Simulation summary

Compound; System; Functional; Remark; Thermochemical threshold energy at 0 K [eV]
the gas-phase dissociative electron attachment e⁻ + Mg(OH)(acac) → Mg(OH)⁻ + acac; acac: acetylacetonato; r2SCAN-D4//ωB97X-D3(BJ); not checked against measurements; 4.03